DFT (PBEsol) run on Ta3Si3C5 [No. 8] finished: average distance between Si and its 3 nearest neighbours = 1.903 Å
DFT (PBEsol) run on KLaSiCO6 [No. 31] finished: average distance between Si and its 3 nearest neighbours = 1.576 Å